First-principles data

## Ca₂LaPt₂PdGa₃ (space group No. 38)
HSE06 results
ΔEf: -0.93 eV per atom

## Fe₂GaAsO₆ (space group No. 146)
PBE+U results
ΔEf: -1.69 eV per atom

## MgAlSc₈Cd₂Zn₄ (space group No. 10)
N12 results
remark: doubtful: it includes the strain energy of another functional's geometry
ΔEf: -0.27 eV per atom

## Al6Te2S (space group C2/m)
r²SCAN results
remark: doubtful: it includes the strain energy of another functional's geometry
ΔEf: 0.00 eV per atom

## NbRhCu4 (space group F-43m)
r²SCAN results
ΔEf: -0.14 eV per atom

## Ba2PbMoO6 (space group C2/m)
LDA results
remark: doubtful: it includes the strain energy of another functional's geometry
ΔEf: -2.54 eV per atom

## Ni6In (space group R-3)
PBEsol results
ΔEf: 0.12 eV per atom

## Ce₂IrGe (space group No. 11)
PBEsol results
ΔEf: -0.71 eV per atom

## Rb₂PdPtO₄ (space group No. 5), atomic ordering with C2 symmetry
SevenNet-0 (machine-learned potential) results
ΔEf: -0.95 eV per atom

## VIrCoGe (space group No. 99)
HSE06 results
ΔEf: -0.09 eV per atom

## TaNiGe (space group No. 129)
MS-PBEl results
remark: doubtful: it includes the strain energy of another functional's geometry
ΔEf: -0.42 eV per atom

## NbMoCr₂N₂ (space group No. 99)
PBEsol results
remark: doubtful: it includes the strain energy of another functional's geometry
ΔEf: -0.68 eV per atom